Calculations on Sr2RhPuO6 (P2_1/c, #14) with r²SCAN yield a local magnetic moment on Rh of -0.06 μ_B and a local magnetic moment on Pu of 2.84 μ_B.